Computed values

r2SCAN+U predicts that O7 Ti1 V2 (space group Pa-3, No. 205) has a static k value of 38.